Simulation summary

awaruite (FeNi₃), (111)-oriented surface, 4.0 Å thick layer; DFT (PBEsol) (remark: doubtful); spin polarisation near the Fermi level -74.09 %
CoSbO₄ (100) surface in I4̄m2, 5.9 Å thick layer; DFT (PBE) (remark: doubtful); spin polarisation near the Fermi level -63.29 %; largest spin moment on one atom 2.315 μB
PtNiCu₂ in Cm; DFT (PBEsol) (remark: doubtful); spin polarisation near the Fermi level -20.95 %
TaNb2Co3Ge2Si in Amm2; revPBE; spin polarisation near the Fermi level -3.41 %; largest spin moment on one atom 0.395 μB
FePd (112̄0) surface in R3̄m, 9.5 Å thick layer; DFT (PBE) (remark: doubtful); spin polarisation near the Fermi level -56.70 %
brucite-type H₂CoO₂; r2SCAN+rVV10; spin polarisation near the Fermi level -100 %; largest spin moment on one atom 2.707 μB
C14 Laves phase TiFe2 in P63/mmc, Mo substituting for Fe (site 2 of 2), 12.5% Mo; DFT (PBE); spin polarisation near the Fermi level -9.02 %; net spin moment of the cell 8.607 μB; largest spin moment on one atom 1.601 μB